At the LDA level, Li2AgAuZrS4 [I222] shows a hole mass (harmonic mean over directions) of 0.710 m_e.
According to PET-MAD-S 1.6 (machine-learned potential), TiCu3LiSe4 [#215] has a volume of 20.8 Å³/atom.
At the LDA level, MoO3-II (+4.5% biaxial strain in the (001) plane) shows an energy relative to the unstrained cell of 37.25 meV/atom and a mean in-plane stress, positive in tension of 9.968 GPa.
According to PET-MAD-S 1.6 (machine-learned potential), ordered Mg0.4Zn0.6Se0.4Te0.6 [#160] (remark: without LO-TO splitting) has a highest zone-center phonon of 305 cm-1.
According to r2SCAN, LuTaO4 [C2/m] (remark: without LO-TO splitting) has a highest zone-center phonon of 870 cm-1.
At the r2SCAN level, Au2SrSiSSe3 [#1] shows a density of 6.124 g/cm³, a mean distance to the nearest neighbour of 2.369 Å, a lattice constant a of 6.469 Å, a lattice constant b of 6.492 Å, a lattice constant c of 6.565 Å and a mean distance from the Au site to its 5 nearest neighbours of 2.892 Å.
At the TPSS level, TaTlK2Se4 [#121] shows a volume of 33.1 Å³/atom.
According to rev-vdW-DF2, As2S2Se [#160] (remark: doubtful: two programs disagree under rev-vdW-DF2) has a hole mass (harmonic mean over directions) of 0.618 m_e.